DFT results

* slab model of the orthorhombic Pca21 ZrO<sub>2</sub> (111) surface (free-standing, 6 cation layers), polar axis c, with 1 × (OH⁻ added on the positive face and H⁺ added on the negative face), doped with 1 Al for Zr and 1 interstitial H per 46 Å² cell, dopants in the outermost cation layer at the polarization's negative face: LDA on r2SCAN+rVV10 geometries (remark: not checked against measurements; includes a lasting rearrangement of the host; sensitive to the arrangement of H) doping-induced change in the vacuum level difference (positive polar surface minus negative polar surface) -0.71 eV